Simulation summary

r2SCAN ΔSCF on r2SCAN+rVV10 geometries run on bare Pt(111), Ru atom (in C5H5Ru; bonded to 5 C, and to 4 Pt of the surface) of the adsorbed product of the step RuCp2 → Ru(C5H5)* + C5H5*, coverage 0.94 per nm² (remark: not checked against measurements; the program warned about the relaxation's electronic state; the product may have lower forms; less sure for a transition metal in a compound) finished: core-level Ru 3d5/2 binding-energy shift (relative to Ru bonded to 10 C in gaseous RuCp2, after adding the adsorbate-free surface's work function) = -0.30 eV, initial-state part of the Ru 3d5/2 shift (relative to Ru bonded to 10 C in gaseous RuCp2, after adding the adsorbate-free surface's work function) = 2.77 eV, final-state (screening) part of the Ru 3d5/2 shift (relative to Ru bonded to 10 C in gaseous RuCp2, after adding the adsorbate-free surface's work function) = -3.07 eV
PBEsol ΔSCF on r2SCAN+rVV10 geometries run on bare RuAl(110) surface, surface Ru atom (bonded to 6 Al and 4 Ru, and to F of the adsorbate; level with the adsorbate-free surface's top heavy atom) beside reacted XeF2 (split into Xe (on Ru), F (on Al) and F (on Al and Ru)), coverage 1.00 per nm² (remark: its lab check passed, but had no case like this; other products may be lower) finished: Ru 3d5/2 relative binding energy (substrate line set to zero) = -0.12 eV
RPBE ΔSCF on r2SCAN+rVV10 geometries run on Mo(110), with half a layer of O in threefold hollows (2×1), Ru atom (in C6H8Ru; bonded to 4 C, and to O and 3 Mo of the surface) of reacted (benzene)(1,3-cyclohexadiene)ruthenium (split into C6H8Ru (on Mo and O) and C6H6 (with no bond to the surface)), coverage 0.89 per nm² (remark: not checked against measurements; other products may be lower; less sure for a transition metal in a compound) finished: core-level Ru 3d5/2 binding-energy shift (relative to Ru bonded to 10 C in gaseous Ru(C6H6)(chd), after adding the adsorbate-free surface's work function) = -0.77 eV
RPBE ΔSCF on r2SCAN+rVV10 geometries run on Ru(0001), with a quarter layer of O in hcp hollows (2×2), Ru atom (bonded to 7 C, and to 3 Ru of the surface) of intact adsorbed tricarbonyl(2,3-dimethylbutadiene)ruthenium, coverage 0.99 per nm² (remark: not checked against measurements; at best metastable, as a reacted form is lower; less sure for a transition metal in a compound) finished: core-level Ru 3d5/2 binding-energy shift (relative to Ru bonded to 7 C in gaseous Ru(dmbd)(CO)3, after adding the adsorbate-free surface's work function) = -1.49 eV
r2SCAN ΔSCF on r2SCAN+rVV10 geometries run on pristine copper (111) substrate, Ru atom (bonded to 7 C) of intact adsorbed tricarbonyl(1,3-cyclohexadiene)ruthenium, coverage 1.14 per nm² (remark: not checked against measurements; at best metastable, as a reacted form is lower; less sure for a transition metal in a compound) finished: core-level Ru 3d5/2 binding-energy shift (relative to Ru bonded to 7 C in gaseous Ru(chd)(CO)3, after adding the adsorbate-free surface's work function) = -1.50 eV, initial-state part of the Ru 3d5/2 shift (relative to Ru bonded to 7 C in gaseous Ru(chd)(CO)3, after adding the adsorbate-free surface's work function) = 0.83 eV, final-state (screening) part of the Ru 3d5/2 shift (relative to Ru bonded to 7 C in gaseous Ru(chd)(CO)3, after adding the adsorbate-free surface's work function) = -2.33 eV
RPBE ΔSCF on r2SCAN+rVV10 geometries run on bare Ir(111), Ru atom (in C14H17Ru; bonded to 10 C) of the adsorbed product of the step Ru(EtCp)2 → C14H17Ru* + H* (Ru(EtCp)2 dissociates at a C-H bond of an ethyl's CH3), coverage 0.98 per nm² (remark: not checked against measurements; the product may have lower forms; a charge-transfer final state, so the main line may lie higher; less sure for a transition metal in a compound) finished: core-level Ru 3d5/2 binding-energy shift (relative to Ru bonded to 10 C in gaseous Ru(EtCp)2, after adding the adsorbate-free surface's work function) = 0.11 eV
HSE06 ΔSCF on r2SCAN+rVV10 geometries run on a-SiO2 (4.1 OH/nm²), Ru atom (in a molecule with no bond to the surface; bonded to 10 C) of intact adsorbed (benzene)(1,3-cyclohexadiene)ruthenium, coverage 0.69 per nm² (remark: not checked against measurements; one small patch, and a learned potential made the glass; the surface is metastable, as it has a lower form; less sure for a transition metal in a compound) finished: core-level Ru 3d5/2 binding-energy shift (relative to Ru bonded to 10 C in gaseous Ru(C6H6)(chd)) = 0.19 eV